Relaxed structures from a DFT study of these cases:
- Si on Zn's site with added H near the interface of amorphous Al2O3 on ZnO(11-20)
- Si on Zn's site near the interface of amorphous Al2O3 on ZnO(11-20)

They can include metastable forms and reference structures, such as a clean host or a free molecule. Learned potentials proposed many of the starting structures, and made any amorphous part.

A periodic cell (Al50HO139SiZn63, charge +3), relaxed in r2SCAN:
254
Lattice="11.2082 0 0 0 10.4233 0 0 0 24.4161" pbc="T T T"
Zn 7.529 2.713 0.231
O 3.926 7.17 0.505
O 9.685 1.773 0.563
Zn 3.821 5.166 0.59
O 7.554 10.064 0.599
Zn 9.549 10.238 0.592
Zn 1.849 2.624 0.749
O 7.542 4.607 0.704
O 3.778 2.107 0.824
O 1.85 4.627 0.753
O 9.443 7.303 0.842
Zn 1.986 7.931 0.781
Zn 7.609 7.954 0.825
O 2.005 9.829 0.818
Zn 3.749 0.097 0.926
Zn 9.287 5.27 0.951
O 6.714 2.087 2.202
Zn 10.34 2.538 2.244
Zn 6.627 5.209 2.248
Zn 4.812 7.808 2.237
Zn 6.728 0.136 2.308
O 4.715 4.657 2.273
O 4.875 9.8 2.339
Zn 1.03 10.418 2.347
O 1.038 1.983 2.371
Zn 4.874 2.69 2.378
O 10.402 4.533 2.375
O 1.113 7.185 2.437
O 6.666 7.206 2.362
Zn 10.471 7.83 2.419
O 10.381 9.789 2.352
Zn 1.035 5.23 2.469
Zn 7.618 2.63 3.842
O 9.48 1.969 3.936
O 7.582 4.6 3.924
Zn 3.872 5.232 3.941
O 3.909 7.211 3.913
O 7.615 9.795 3.916
Zn 3.915 10.408 3.943
O 3.907 1.97 3.955
Zn 2.026 2.572 3.958
O 2.026 4.551 4.014
Zn 9.457 5.173 3.99
O 9.485 7.156 4.001
Zn 2.046 7.843 4.006
Zn 7.62 7.807 3.953
O 2.037 9.815 4
Zn 9.481 10.415 3.963
O 6.72 1.968 5.53
Zn 4.859 2.609 5.536
Zn 10.435 2.568 5.533
Zn 6.697 5.195 5.541
Zn 4.849 7.789 5.528
Zn 6.724 10.415 5.537
O 1.104 1.949 5.616
O 10.432 4.544 5.602
O 4.817 4.585 5.575
Zn 1.083 5.182 5.606
O 1.104 7.163 5.623
O 6.705 7.173 5.602
Zn 10.438 7.78 5.579
O 4.854 9.77 5.587
O 10.431 9.765 5.609
Zn 1.08 10.399 5.578
Zn 3.869 0.006 7.091
Zn 7.687 2.569 7.116
O 9.547 1.914 7.206
O 3.92 1.956 7.189
Zn 2.052 2.597 7.187
O 7.644 4.543 7.166
O 2.045 4.561 7.237
Zn 3.91 5.179 7.196
Zn 9.521 5.156 7.22
O 9.524 7.139 7.222
O 3.927 7.175 7.205
Zn 2.046 7.756 7.207
Zn 7.662 7.761 7.189
O 2.047 9.744 7.245
O 7.649 9.745 7.18
Zn 9.524 10.362 7.233
Zn 1.038 0.007 8.717
Zn 4.941 2.562 8.72
O 6.766 1.901 8.78
Zn 10.477 2.534 8.804
O 4.843 4.504 8.847
Zn 6.719 5.173 8.756
Zn 4.874 7.708 8.795
Zn 10.457 7.741 8.812
Zn 6.86 10.368 8.818
O 1.184 1.923 8.882
O 10.462 4.504 8.854
Zn 1.118 5.098 8.864
O 1.132 7.119 8.867
O 6.728 7.164 8.861
O 10.481 9.727 8.923
O 4.778 9.846 8.883
O 7.637 4.507 10.343
Si 4.155 10.371 10.306
O 4.052 1.594 10.38
O 9.587 1.842 10.436
Zn 7.733 2.538 10.356
O 4.003 7.064 10.437
O 9.54 7.079 10.409
Zn 2.135 7.501 10.422
O 2.577 9.749 10.446
O 7.689 9.695 10.431
Zn 2.121 2.482 10.496
O 2.087 4.467 10.495
Zn 3.97 5.073 10.502
Zn 9.512 5.094 10.482
Zn 7.68 7.725 10.486
Zn 9.553 10.28 10.604
H 2.513 9.677 11.456
O 4.955 9.702 11.534
O 6.791 1.848 12.014
Zn 10.6 2.452 11.989
Zn 6.785 5.096 12.03
O 10.517 4.404 12.077
Zn 10.438 7.592 12.061
Zn 4.888 7.745 12.085
Zn 6.747 10.254 12.142
O 1.289 1.819 12.151
O 4.877 4.487 12.19
Zn 1.141 5.093 12.19
O 6.723 7.085 12.233
O 1.215 7.173 12.151
Zn 4.949 2.482 12.274
O 10.409 9.559 12.295
Zn 0.846 0.032 12.762
O 8.022 4.152 13.135
O 2.602 9.465 13.068
O 9.223 6.548 13.205
O 7.934 9.3 13.319
O 9.325 1.567 13.395
O 3.647 1.657 13.399
Al 7.773 2.466 13.403
O 2.433 4.282 13.423
O 3.725 6.849 13.41
Al 2.23 7.773 13.523
Al 7.824 7.552 13.624
Al 9.658 4.86 13.672
Al 3.981 5.095 13.738
Al 2.162 2.543 13.775
Al 9.487 9.902 14.027
Al 3.763 0.042 14.09
O 0.526 2.931 14.328
O 5.425 10.065 14.303
O 0.188 5.611 14.367
O 11.158 0.261 14.578
O 6.729 2.002 14.727
Al 10.352 2 14.842
O 4.899 4.263 14.962
O 1.284 8.157 15.01
O 9.78 8.349 14.979
O 9.517 3.733 15.114
Al 11.022 7.119 15.19
Al 6.765 0.252 15.283
Al 1.288 4.419 15.288
O 7.423 7.202 15.29
O 8.572 0.136 15.515
O 2.621 0.235 15.534
O 2.5 2.923 15.708
O 2.771 5.535 15.729
Al 1.023 9.836 15.736
Al 6.119 3.203 15.903
O 4.921 7.731 16.289
O 6.925 4.784 16.378
Al 3.691 4.098 16.466
Al 6.23 6.443 16.484
Al 8.765 7.6 16.495
O 10.246 1.837 16.61
O 10.273 6.601 16.692
Al 3.22 1.47 16.85
O 4.678 2.571 16.845
Al 10.078 3.593 16.792
O 0.442 4.392 16.899
Al 3.482 6.768 16.988
O 6.33 10.374 16.96
Al 9.504 0.211 17.096
O 0.016 9.807 17.196
O 7.249 2.542 17.275
O 4.704 5.468 17.451
Al 5.062 9.089 17.616
O 1.786 6.866 17.728
O 8.938 8.912 17.718
O 3.915 0.008 17.797
O 7.38 6.982 17.767
Al 7.509 4.175 17.901
Al 0.245 5.954 18.005
Al 6.986 1.097 18.225
O 9.248 4.363 18.161
O 2.12 1.526 18.33
O 2.965 3.987 18.36
O 3.964 7.872 18.481
O 8.687 0.766 18.618
Al 11.092 9.031 18.833
Al 7.694 8.315 18.885
Al 1.422 3.047 18.99
Al 4.557 4.524 18.987
O 10.723 7.293 19.141
O 6.21 9.27 19.132
Al 2.833 0.121 19.179
O 6.304 4.133 19.202
Al 2.414 7.688 19.18
O 1.637 9.246 19.296
O 10.941 2.417 19.387
O 0.572 4.764 19.421
Al 10.044 3.954 19.775
O 6.292 1.491 19.921
Al 9.713 1.281 20.079
O 10.399 9.961 20.17
O 8.674 2.81 20.282
Al 6.995 3.116 20.547
O 2.151 6.691 20.516
O 8.165 7.778 20.481
Al 5.716 10.309 20.498
O 3.913 10.322 20.64
O 4.092 4.8 20.662
Al 2.2 4.887 20.729
Al 9.797 6.993 20.661
O 1.937 3.07 20.751
O 9.546 5.246 20.906
O 6.835 4.409 21.767
O 11.024 7.688 21.779
O 6.648 9.67 21.848
O 10.123 1.185 21.944
Al 10.879 9.943 21.947
O 1.382 0.21 21.984
Al 5.225 5.109 22.026
Al 1.682 2.018 22.128
O 5.427 6.868 22.104
Al 7.088 7.801 22.108
Al 1.571 7.151 22.18
Al 3.126 10.142 22.338
O 1.771 5.307 22.389
Al 8.658 4.963 22.5
O 2.91 8.308 22.546
O 3.31 1.598 22.695
O 8.482 6.81 22.745
O 8.762 3.305 23.06
Al 10.116 2.287 23.335
O 0.679 2.802 23.414
O 4.571 4.196 23.427
Al 4.566 7.939 23.401
O 10.163 9.259 23.449
O 6.127 1.594 23.619
Al 4.555 2.42 23.649
O 10.268 5.332 23.61
Al 10.202 7.403 23.566
O 4.515 9.829 23.567
Al 6.359 10.177 23.613
Al 0.804 5.109 23.806
O 6.379 8.245 23.801
O 0.843 7.014 23.938

A periodic cell (Al50HO139SiZn63, charge +3), relaxed in r2SCAN:
254
Lattice="11.2082 0 0 0 10.4233 0 0 0 24.4161" pbc="T T T"
Zn 7.537 2.714 0.238
O 3.924 7.175 0.508
O 9.665 1.783 0.56
Zn 3.818 5.171 0.593
O 7.546 10.07 0.613
Zn 9.54 10.246 0.598
O 7.539 4.611 0.701
O 3.773 2.116 0.825
Zn 1.842 2.632 0.75
O 1.846 4.637 0.759
O 9.437 7.313 0.845
Zn 1.986 7.941 0.795
Zn 7.602 7.963 0.84
O 1.999 9.84 0.814
Zn 3.743 0.107 0.938
Zn 9.28 5.28 0.955
O 6.703 2.09 2.206
Zn 10.327 2.542 2.246
Zn 6.62 5.208 2.247
Zn 4.803 7.81 2.246
Zn 6.713 0.141 2.322
O 4.708 4.66 2.274
O 4.862 9.802 2.348
Zn 1.02 10.422 2.347
O 1.024 1.987 2.365
Zn 4.864 2.693 2.387
O 10.393 4.538 2.376
O 1.103 7.19 2.439
O 6.656 7.206 2.367
Zn 10.462 7.836 2.429
O 10.369 9.795 2.354
Zn 1.025 5.235 2.478
O 9.461 1.969 3.932
Zn 7.6 2.628 3.851
O 7.569 4.599 3.925
Zn 3.859 5.231 3.942
O 3.892 7.21 3.913
O 7.596 9.793 3.928
O 3.889 1.966 3.954
Zn 2.008 2.571 3.959
O 2.014 4.55 4.017
Zn 9.444 5.173 3.993
O 9.47 7.156 4.002
Zn 2.028 7.845 4.019
Zn 7.606 7.806 3.962
O 2.016 9.815 3.998
Zn 3.895 10.405 3.953
Zn 9.462 10.415 3.967
O 6.697 1.96 5.533
Zn 4.835 2.597 5.542
Zn 10.41 2.563 5.536
Zn 6.681 5.19 5.542
Zn 4.833 7.785 5.527
O 1.077 1.949 5.604
O 10.414 4.54 5.602
O 4.803 4.575 5.572
Zn 1.067 5.173 5.612
O 1.083 7.153 5.626
O 6.689 7.168 5.608
Zn 10.419 7.778 5.587
O 4.837 9.765 5.594
O 10.397 9.76 5.612
Zn 1.048 10.398 5.582
Zn 6.708 10.407 5.556
Zn 7.659 2.558 7.122
Zn 3.826 10.407 7.092
O 3.888 1.938 7.188
O 9.516 1.909 7.203
Zn 2.015 2.583 7.188
O 7.628 4.534 7.163
O 2.025 4.552 7.243
Zn 9.505 5.147 7.223
Zn 3.888 5.167 7.187
O 9.505 7.131 7.23
O 3.904 7.162 7.193
Zn 2.021 7.755 7.212
Zn 7.645 7.758 7.195
O 2.005 9.736 7.215
O 7.621 9.74 7.209
Zn 9.509 10.355 7.251
Zn 4.905 2.534 8.719
O 6.732 1.886 8.784
Zn 10.463 2.517 8.794
O 4.828 4.481 8.834
O 10.458 4.493 8.847
Zn 6.699 5.155 8.751
Zn 4.852 7.706 8.774
Zn 10.455 7.745 8.807
Zn 1.086 10.37 8.807
Zn 6.786 10.35 8.838
O 1.147 1.907 8.863
Zn 1.108 5.125 8.87
O 1.127 7.128 8.891
O 6.706 7.148 8.869
O 10.458 9.727 8.929
O 4.735 9.826 8.906
Zn 7.714 2.508 10.35
O 7.644 4.481 10.324
O 2.398 9.778 10.306
Si 3.951 10.323 10.273
O 3.99 1.564 10.387
O 9.57 1.827 10.44
O 3.951 7.048 10.4
O 9.542 7.069 10.414
Zn 2.116 7.738 10.415
Zn 2.086 2.474 10.458
O 2.064 4.447 10.489
Zn 3.923 5.069 10.459
Zn 9.516 5.078 10.47
Zn 7.691 7.717 10.466
O 7.602 9.685 10.474
Zn 9.494 10.261 10.588
O 4.727 9.648 11.561
O 6.765 1.803 12.015
Zn 10.604 2.445 11.972
Zn 6.803 5.058 12.006
Zn 4.923 7.602 11.993
O 4.89 4.444 12.135
O 10.538 4.4 12.071
Zn 10.466 7.569 12.054
O 1.308 1.815 12.15
Zn 4.905 2.423 12.181
Zn 1.164 5.104 12.17
O 6.752 7.054 12.232
O 1.259 7.202 12.175
Zn 6.63 10.198 12.193
O 10.443 9.543 12.259
H 3.418 9.473 12.411
Zn 0.918 10.408 12.562
O 8.044 4.123 13.111
O 9.247 6.536 13.215
O 2.78 9.414 13.196
O 7.967 9.294 13.294
O 3.658 1.641 13.436
O 9.341 1.554 13.385
Al 7.775 2.438 13.376
O 2.459 4.268 13.406
O 3.782 6.792 13.398
Al 7.853 7.551 13.619
Al 2.275 7.664 13.581
Al 9.674 4.845 13.661
Al 4.033 5.034 13.678
Al 2.16 2.537 13.761
Al 9.534 9.908 13.987
Al 3.851 0.117 14.273
O 0.542 2.948 14.327
O 5.509 10.091 14.287
O 0.235 5.626 14.359
O 0.016 0.263 14.519
O 6.77 2.009 14.739
Al 10.38 1.992 14.826
O 4.919 4.258 14.952
O 1.323 8.169 15.009
O 9.815 8.361 14.963
O 9.537 3.738 15.108
Al 11.045 7.126 15.182
Al 6.838 0.272 15.301
Al 1.307 4.423 15.296
O 7.441 7.222 15.288
O 8.626 0.137 15.504
O 2.652 0.238 15.608
O 2.512 2.929 15.721
O 2.775 5.549 15.742
Al 1.032 9.851 15.726
Al 6.146 3.214 15.901
O 4.929 7.757 16.294
O 6.938 4.801 16.378
Al 3.711 4.115 16.454
Al 6.246 6.464 16.482
Al 8.787 7.616 16.489
O 10.28 1.839 16.597
O 10.294 6.617 16.686
O 4.699 2.584 16.843
Al 10.095 3.595 16.785
Al 3.23 1.51 16.911
O 0.453 4.404 16.901
Al 3.494 6.78 16.996
O 6.356 10.387 16.959
Al 9.533 0.221 17.097
O 0.036 9.814 17.19
O 7.269 2.555 17.278
O 4.718 5.482 17.448
Al 5.08 9.106 17.639
O 1.801 6.878 17.738
O 8.958 8.925 17.713
O 3.955 0.043 17.841
O 7.396 7.001 17.764
Al 7.525 4.19 17.902
Al 0.259 5.963 18.005
Al 7.005 1.112 18.233
O 9.265 4.373 18.154
O 2.127 1.533 18.368
O 2.984 3.984 18.354
O 3.98 7.885 18.49
O 8.707 0.78 18.613
Al 11.11 9.039 18.832
Al 7.715 8.33 18.884
Al 1.433 3.064 19.007
Al 4.569 4.535 18.986
O 10.733 7.302 19.14
O 6.232 9.288 19.137
Al 2.849 0.128 19.209
O 6.316 4.145 19.2
Al 2.429 7.696 19.191
O 1.653 9.253 19.3
O 10.953 2.431 19.39
O 0.587 4.776 19.423
Al 10.054 3.967 19.774
O 6.308 1.503 19.925
Al 9.726 1.293 20.08
O 10.412 9.972 20.163
O 8.684 2.823 20.275
O 2.16 6.703 20.527
O 8.177 7.793 20.48
Al 5.731 10.322 20.509
Al 7.007 3.131 20.55
O 4.1 4.813 20.661
Al 2.21 4.902 20.749
Al 9.807 7.007 20.663
O 3.93 10.326 20.661
O 1.944 3.087 20.766
O 9.557 5.259 20.906
O 6.842 4.424 21.766
O 11.032 7.713 21.779
O 10.126 1.189 21.941
O 6.659 9.68 21.857
Al 10.884 9.946 21.946
O 1.389 0.216 21.98
Al 5.232 5.12 22.03
Al 1.686 2.024 22.136
O 5.431 6.879 22.105
Al 7.093 7.812 22.113
Al 1.575 7.168 22.189
O 1.774 5.324 22.403
Al 3.132 10.151 22.354
Al 8.669 4.974 22.502
O 2.916 8.318 22.554
O 3.314 1.604 22.7
O 8.49 6.822 22.741
O 8.768 3.314 23.051
Al 10.115 2.291 23.334
O 0.678 2.795 23.419
O 4.572 4.204 23.426
Al 4.57 7.946 23.409
O 10.158 9.272 23.451
O 6.13 1.602 23.621
O 10.269 5.345 23.614
Al 10.197 7.42 23.574
O 4.519 9.837 23.58
Al 6.361 10.185 23.624
Al 4.559 2.428 23.655
Al 0.804 5.136 23.819
O 6.383 8.25 23.805
O 0.839 7.034 23.944

A periodic cell (Al50HO139SiZn63, charge +3), relaxed in r2SCAN:
254
Lattice="11.2082 0 0 0 10.4233 0 0 0 24.4161" pbc="T T T"
Zn 7.535 2.711 0.239
O 3.924 7.172 0.512
O 9.662 1.782 0.561
Zn 3.818 5.167 0.594
O 7.543 10.066 0.612
Zn 9.538 10.244 0.598
Zn 1.839 2.628 0.749
O 7.537 4.608 0.704
O 3.772 2.115 0.826
O 1.843 4.635 0.762
O 9.435 7.312 0.847
Zn 1.986 7.941 0.797
Zn 7.599 7.962 0.842
O 1.998 9.84 0.814
Zn 3.743 0.105 0.941
Zn 9.277 5.279 0.959
O 6.703 2.093 2.21
Zn 10.328 2.544 2.247
Zn 1.022 0.002 2.349
Zn 6.714 0.143 2.322
O 4.707 4.663 2.279
Zn 6.621 5.21 2.252
Zn 4.803 7.812 2.252
O 1.025 1.991 2.37
Zn 4.863 2.695 2.387
O 10.393 4.541 2.38
O 1.105 7.193 2.444
O 6.657 7.209 2.372
Zn 10.462 7.839 2.429
O 4.862 9.805 2.353
O 10.37 9.798 2.354
Zn 1.025 5.237 2.483
O 9.465 1.976 3.938
Zn 7.603 2.635 3.853
O 7.57 4.606 3.931
Zn 3.861 5.239 3.948
O 3.895 7.218 3.924
O 7.6 9.8 3.927
O 3.892 1.974 3.958
Zn 2.009 2.578 3.963
O 2.015 4.558 4.024
Zn 9.446 5.18 3.998
O 9.474 7.163 4.006
Zn 7.609 7.813 3.965
Zn 2.03 7.852 4.024
O 2.018 9.823 4
Zn 3.898 10.411 3.961
Zn 9.466 10.422 3.968
O 6.703 1.974 5.54
Zn 4.841 2.612 5.54
Zn 10.415 2.574 5.541
Zn 6.686 5.203 5.549
Zn 4.837 7.799 5.54
O 1.084 1.962 5.616
O 4.806 4.588 5.581
O 10.417 4.551 5.609
Zn 1.07 5.186 5.619
O 1.088 7.166 5.636
O 6.695 7.181 5.613
Zn 10.423 7.79 5.591
O 4.842 9.78 5.603
O 10.404 9.773 5.612
Zn 1.055 10.409 5.587
Zn 6.714 10.419 5.555
Zn 3.844 -0.001 7.113
Zn 7.67 2.571 7.128
O 9.527 1.924 7.216
O 3.898 1.958 7.192
Zn 2.026 2.605 7.194
O 7.63 4.547 7.174
Zn 3.894 5.192 7.197
Zn 9.508 5.164 7.23
O 9.51 7.148 7.234
O 3.915 7.184 7.212
Zn 2.03 7.771 7.222
Zn 7.649 7.777 7.202
O 2.021 9.752 7.216
O 7.626 9.76 7.207
O 2.031 4.573 7.253
Zn 9.518 10.367 7.255
Zn 4.926 2.569 8.696
O 6.744 1.909 8.803
Zn 10.488 2.537 8.799
Zn 6.704 5.179 8.762
Zn 4.851 7.743 8.803
Zn 10.463 7.759 8.814
Zn 1.121 10.392 8.806
Zn 6.785 10.368 8.836
O 1.174 1.928 8.883
O 4.826 4.507 8.854
O 10.464 4.512 8.852
Zn 1.111 5.156 8.877
O 1.142 7.157 8.907
O 6.703 7.168 8.869
O 10.499 9.741 8.911
O 4.714 9.863 8.93
Zn 7.783 2.534 10.342
O 7.643 4.503 10.337
Si 3.981 10.333 10.347
O 3.992 1.594 10.425
O 3.965 7.113 10.441
O 9.54 7.077 10.411
Zn 2.123 7.757 10.449
O 7.682 9.694 10.419
O 2.404 9.82 10.366
O 9.628 1.841 10.456
Zn 2.082 2.525 10.478
O 2.065 4.486 10.502
Zn 3.916 5.149 10.464
Zn 9.526 5.088 10.486
Zn 7.683 7.724 10.476
Zn 9.557 10.272 10.58
O 4.878 9.724 11.555
Zn 4.982 2.501 11.933
O 6.802 1.822 11.992
Zn 10.65 2.406 12.03
Zn 6.799 5.114 12.015
O 10.528 4.372 12.077
O 4.872 4.464 12.127
Zn 10.452 7.592 12.056
Zn 4.867 7.763 12.082
Zn 6.728 10.219 12.118
O 1.406 1.772 12.196
Zn 1.138 5.129 12.185
O 6.715 7.097 12.24
O 1.235 7.195 12.18
O 10.523 9.573 12.235
Zn 1.132 10.259 12.337
O 8.009 4.136 13.123
O 9.225 6.526 13.188
O 2.708 9.416 13.196
O 8.012 9.305 13.255
O 9.326 1.553 13.387
Al 7.768 2.447 13.387
O 2.43 4.234 13.401
O 3.752 6.79 13.418
O 3.801 1.735 13.572
Al 7.854 7.569 13.606
Al 2.269 7.74 13.56
Al 9.653 4.836 13.662
Al 3.988 5.036 13.681
Al 2.084 2.516 13.781
Al 9.572 9.921 13.973
H 4.318 2.279 14.219
Al 3.815 10.356 14.193
O 0.479 2.954 14.314
O 5.491 10.042 14.323
O 0.197 5.606 14.355
O 11.182 0.276 14.567
O 6.736 1.982 14.729
Al 10.351 1.96 14.848
O 4.856 4.11 14.893
O 9.807 8.345 14.941
O 1.312 8.127 15.043
O 9.491 3.728 15.117
Al 11.04 7.114 15.178
Al 6.821 0.242 15.305
Al 1.274 4.42 15.282
O 7.433 7.238 15.279
O 8.611 0.124 15.5
O 2.657 0.218 15.578
O 2.473 2.88 15.692
O 2.774 5.499 15.724
Al 1.022 9.831 15.698
Al 6.138 3.184 15.909
O 6.896 4.792 16.336
O 4.919 7.735 16.287
Al 3.671 4.059 16.462
Al 6.244 6.468 16.466
Al 8.788 7.613 16.469
O 10.254 1.838 16.62
O 10.282 6.607 16.681
O 4.673 2.525 16.814
Al 10.071 3.59 16.784
Al 3.218 1.434 16.899
O 0.436 4.393 16.891
Al 3.483 6.747 16.98
O 6.346 10.381 16.974
Al 9.528 0.201 17.091
O 0.031 9.793 17.19
O 7.255 2.569 17.279
O 4.702 5.442 17.417
Al 5.072 9.077 17.643
O 1.8 6.844 17.733
O 8.928 8.909 17.7
O 7.392 6.953 17.763
O 3.932 10.416 17.843
Al 7.504 4.225 17.882
Al 0.247 5.951 17.999
Al 7.008 1.115 18.225
O 9.246 4.377 18.152
O 2.98 3.949 18.332
O 2.122 1.505 18.366
O 3.982 7.835 18.485
O 8.701 0.766 18.61
Al 11.12 9.029 18.832
Al 7.705 8.298 18.877
Al 1.426 3.041 19.004
Al 4.553 4.53 18.977
O 10.73 7.293 19.136
O 6.217 9.244 19.141
Al 2.841 0.107 19.22
O 6.301 4.145 19.187
Al 2.429 7.667 19.183
O 1.657 9.225 19.305
O 10.945 2.421 19.388
O 0.584 4.761 19.416
Al 10.043 3.956 19.769
O 6.301 1.49 19.912
Al 9.72 1.281 20.076
O 10.414 9.963 20.159
O 8.676 2.812 20.271
Al 6.999 3.125 20.535
O 2.147 6.689 20.528
O 8.175 7.776 20.476
Al 5.731 10.304 20.5
O 4.084 4.806 20.651
Al 9.806 6.997 20.66
O 3.93 10.314 20.662
O 1.939 3.074 20.763
Al 2.191 4.89 20.753
O 9.557 5.249 20.905
O 6.832 4.413 21.755
O 11.028 7.705 21.779
O 10.122 1.181 21.938
O 6.659 9.672 21.854
Al 10.881 9.939 21.944
O 1.388 0.206 21.976
Al 5.222 5.111 22.021
Al 1.683 2.013 22.137
O 5.427 6.87 22.104
Al 7.09 7.802 22.11
Al 1.571 7.162 22.189
O 1.765 5.315 22.407
Al 3.132 10.142 22.356
Al 8.668 4.968 22.501
O 2.914 8.309 22.555
O 3.311 1.596 22.7
O 8.487 6.814 22.74
O 8.764 3.309 23.05
Al 10.112 2.284 23.332
O 0.676 2.779 23.421
O 4.565 4.199 23.421
Al 4.569 7.938 23.411
O 10.155 9.268 23.45
O 6.127 1.597 23.623
O 10.266 5.34 23.617
Al 10.193 7.416 23.574
O 4.518 9.829 23.582
Al 6.359 10.179 23.621
Al 4.556 2.423 23.654
Al 0.8 5.14 23.827
O 6.382 8.243 23.802
O 0.837 7.033 23.945
